Computed values

compound	space group	system	functional	remark	result
Cs3Cu4Se4	C2/m	(001) surface, another cut	DFT (PBE)	perhaps lowered by a distortion	surface energy 0.16 J/m2
potassium thorium carbide (K2ThC6)	#15	-	r²SCAN+rVV10	-	formation energy 0.32 eV/atom